DFT results

Calculations on a shorted capacitor of polar (Pca21) HfO2 (111) between Ru(0001) electrodes (6 cation planes thick, hcp Ru strained to fit the film, abrupt single-domain model, polarization counted from cubic fluorite, polarized from bottom to top, with one O vacancy just under cation plane 6 from the bottom (by its place in the cubic fluorite), on a site that is fourfold in the bulk, one per 45 Å², neutral cell) with r²SCAN+rVV10 (remark: not checked against measurements; the vacancy moved to another sort of site, and these values are for that one) yield a distance from the vacancy to the nearest Ru atom after relaxation of 1.79 Å, a distance from the vacancy to the nearest O atom after relaxation of 2.33 Å and a distance from the vacancy to the nearest Hf atom after relaxation of 2.10 Å.